When Au2AgAl in P4/mmm is calculated with r²SCAN, the formation energy is -0.24 eV/atom.

We ran r2SCAN+U on TiLiCs2F6 in C2/m and found that its hole mass (at 3° from c) is 46 m_e.

We ran r²SCAN on EuTmCuS3 in Cmcm and found that its electrons per atom (filled shells, Eu 5d) is 1.4, its electrons per atom (filled shells, Eu 4f) is 6.9, its band centre from the valence band top (filled shells, Eu 4f) is -0.09 eV, its electrons per atom (filled shells, Tm 5d) is 2.0, its electrons per atom (filled shells, Cu 3d) is 9.7 and its band centre from the valence band top (filled shells, Cu 3d) is -3.33 eV.

We ran HSE06 on GaCa2RbO4 in Cmcm and found that its calculated least direct gap is 4.55 eV and its calculated band gap with spin-orbit coupling is 4.51 eV.